Calculated properties

Compound, Symmetry, System, Method, Computed band gap [eV], experiment
Si5CGe4, R3m, +3% (0001) biaxial strain, DFT-PBE, 0.00, -
Ge15Si, P3m1, -1.2% biaxial strain in the (0001) plane, GFN1-xTB (tight binding), 0.00, -
ordered Sc0.5In0.5N, R-3m, -2.4% (0001) biaxial strain, DFT-PBEsol, 1.60, -
AlN (aluminium nitride), -, same cell size and shape as NbN, optB88-vdW, 2.10, "unstrained AlN (wurtzite, P63mc): band gap 6.1 eV (0 K)"
NaAuO2 (sodium aurate), C2/m, -, WC, 1.19, -
RuNi, R-3m, +3% biaxial strain in the (0001) plane, optB88-vdW, 0.00, -
TiHfCN, R3m, +0.75% shear strain between [1-100] and [0001], WC, 0.00, -
Na2WO4 (disodium tungstate), Fd-3m, +0.8% (001) biaxial strain, DFT (LDA), 4.65, -
BiSbS3, -, "sheet, -0.8% biaxial strain in its plane", optB88-vdW, 1.00, -
MoSi2-type OsAl2, -, +1.6% (001) biaxial strain, GW (G0W0 from PBE), 0.69, -
ordered Hf0.25Zr0.75O2, P-4m2, -1% axial strain in the [110] direction, HSE06@PBE, 6.18, -
ordered Mg0.25Cd0.25Hg0.5Te, Pmm2, -1.5% axial strain in the [001] direction, HSE06@PBE, 0.98, -